DFT results

## Mg2MnAsN (space group P4/mmm)
DFT (r2SCAN) results
net magnetic moment: 0.00 μB/atom

## ordered Pd2Ga0.5Al2.5 (space group P-3m1, trigonal)
DFT (r2SCAN) results
net magnetic moment: 0.00 μB/atom

## Ge2SiC3 (space group Cmc21)
DFT (r2SCAN) results
net magnetic moment: 0.00 μB/atom

## NbO2Cl (niobium dioxide chloride) (space group Ama2, orthorhombic)
r2SCAN+rVV10 results
net magnetic moment: 0.00 μB/atom

## Ti3Mo (space group Cmcm, orthorhombic)
DFT (r2SCAN) results
remark: the magnetic order is undecided
net magnetic moment: 0.00 μB/atom

## MoRuP2 (space group P63/mmc)
DFT (r2SCAN) results
net magnetic moment: 0.00 μB/atom

## K2YScO4 (space group P2/m, monoclinic)
DFT (r2SCAN) results
net magnetic moment: 0.00 μB/atom

## SnBr2 (stannous bromide) (space group Pnna, orthorhombic)
r2SCAN+rVV10 results
net magnetic moment: 0.00 μB/atom

## Sr3Ir(CN)3 (space group P63/m, hexagonal)
DFT (r2SCAN) results
net magnetic moment: 0.00 μB/atom

## delta-Pd2Al3
r2SCAN+rVV10 results
net magnetic moment: 0.00 μB/atom

## Ni2HfSb (space group P63/mmc, hexagonal)
DFT (r2SCAN) results
net magnetic moment: 0.00 μB/atom

## Nb2CuZn3 (space group R-3m)
DFT (r2SCAN) results
net magnetic moment: 0.00 μB/atom

## Hf6ZnSb2 (space group P-62m, hexagonal)
DFT (r2SCAN) results
net magnetic moment: 0.00 μB/atom

## HNO3 (space group Cmc21)
r2SCAN+rVV10 results
net magnetic moment: 0.00 μB/atom

## La2Ir2I (space group P-6m2, hexagonal)
DFT (r2SCAN) results
net magnetic moment: 0.00 μB/atom

## LiBBr4 (space group Cmcm, orthorhombic)
rev-vdW-DF2 results
net magnetic moment: 0.00 μB/atom